crystal  space group  case  method  remark  result
InAl2NAs2  I-4m2  +1% (001) biaxial strain  DFT-HSE06  -  computed minimum direct energy gap 0.469 eV
ordered Mg0.5Cd0.5S  P4/mmm  -  DFT-PBEsol  without LO-TO splitting  highest phonon wavenumber at q = 0 (without LO–TO splitting) 274 1/cm
SnWMoS6  Cm  -  MACE-MPA-0+D3(BJ) (machine-learned potential)  -  incompressibility 49 GPa
SrCaOTe  P63mc  -  DFT-HSE06  -  computed minimum direct energy gap 2.280 eV; harmonic average of the effective mass of holes over crystal directions 0.671 mₑ; GH 18.02 GPa; Hill Young's modulus EH 47.25 GPa; C11 57.00 GPa; C12 31.21 GPa
TiAgF6  P-1  +1.5% (001) biaxial strain  MACE-MPA-0 (machine-learned potential)  -  strain energy per atom 0.395 meV per atom; direction-averaged in-plane stress σip (positive for tension) 0.241 GPa
Hg4Zn2S3Se3  P3m1  -  DFT-r2SCAN  -  GH 17.08 GPa; Hill Young's modulus EH 46.60 GPa; C11 75.94 GPa; C12 45.45 GPa; C13 42.27 GPa; C33 107.7 GPa
ZrVAg  P4/nmm  -  DFT-PBEsol  -  V/N 17 A^3/atom
TiSi3O8  C2/m  -  DFT-PBEsol  -  lowest optical phonon frequency at Γ (imaginary shown as negative) 123.8 1/cm; average lattice thermal conductivity at 300 K 20.02 W/(m·K); average κL at 300 K (isotopically pure) 20.19 W/(m·K)